Simulation summary

We ran HSEsol on CsPd2AuSe4 in C2/m and found that its calculated bandgap is 1.4 eV.
We ran HSE06 on Bi<sub>2</sub>Br<sub>2</sub>O<sub>4</sub>Pb in I4/mmm, #139 and found that its calculated bandgap is 0.9 eV.